Calculated properties

| Crystal | System | Theory | Remark | Result |
|---|---|---|---|---|
| RuO(PhEt) adsorbed on Ru(10-15) | PhEt: ethylbenzene | rev-vdW-DF2 | - | shortest bond between an Ru atom of the adsorbate and an Ru atom of the surface 2.44 Å; smallest bond length between C of the adsorbate and Ru of the surface 2.15 Å; smallest bond length between O of the adsorbate and Ru of the surface 1.99 Å; r$_{max}$(C–C), adsorbate-internal bonds 1.53 Å; maximum Ru-C bond length within the adsorbate 2.27 Å; d_Ru–O of the adsorbed species 1.98 Å |
| (2,4-dimethylpentadienyl)(ethylcyclopentadienyl)ruthenium adsorbed on bare RuAl(110) | coverage 1.00 per nm², intact | rev-vdW-DF2 | partly dissociated, with a bond stretched by over 18% | minimum Ru–Ru bond length, adsorbate to surface 2.77 Å |